DFT results

We ran BEEF-vdW on LiAgAl2Te2Se2 (space group C2) and found that its highest Gamma-point phonon wavenumber of the calculated cell is 422.0 cm⁻¹ and its mixing energy relative to LiAgAl2Se4 and LiAgAl2Te4 in the I-42m structure is 6.887 meV/atom.
When Ga2AlBP4 (space group R3m) (-2.25% biaxial strain in the (11-20) plane, other dimensions held) is calculated with AM05, the calculated smallest valence-to-conduction band gap at the same k-point is 0.883 eV.
We ran DFT (PBEsol) on YVO4 (space group I41/amd) (+1.5% uniaxial strain along [001]) and found that its strain-induced change in total energy is 2.226 meV/atom and its stress along the uniaxial loading direction (positive for tension) is 3.727 GPa.
We ran PET-OMat-S (machine-learned potential) on Pb4SSe2Te (space group R3m) (+1.5% biaxial strain in the (11-20) plane) and found that its strain-induced change in total energy is 2.525 meV/atom and its avg. in-plane stress (+ = tension) is 0.792 GPa.
We ran r2SCAN meta-GGA on Na2Al2STeSe2 (space group C2) and found that its formation energy per atom is -1.18 eV per atom.
When ordered Sn0.25Ge0.75Te (space group Pm-3m) is calculated with MACE-MPA-0 (machine-learned potential), the highest Gamma-point phonon wavenumber of the calculated cell is 116.5 cm⁻¹.
When Sr3Bi2Se6 (space group R-3m) (-1% uniaxial strain along [1-100]) is calculated with rVV10, the average volume per atom is 30.5 Å³ per atom.
When Mg2Al2Se3Te2 (space group P-3m1) is calculated with r2SCAN+D3(BJ), the formation energy per atom is -1.05 eV per atom.